At the SOGGA11 level, MgFe2B2 (space group I4/mmm) (remark: doubtful: it includes the strain energy of another functional's geometry) shows a formation energy of -0.22 eV/atom.
At the r2SCAN meta-GGA level, YGeSi (space group Cmcm) shows a formation energy of -0.62 eV/atom.